Calculated properties

Task: estimate the rev-vdW-DF2 result for Cu(C2H5) adsorbed on Al/Cu-terminated η2-CuAl(001) (axes b < c < a).
Answer: minimum adsorbate–surface Cu–Al distance 2.46 Å, shortest Cu(adsorbate)–Cu(surface) bond length 2.49 Å, minimum adsorbate–surface C–Al distance 2.17 Å, r(Cu–C) within the adsorbate 2.11 Å, maximum C-H bond length within the adsorbate 1.12 Å and C–C bond length in the adsorbate 1.53 Å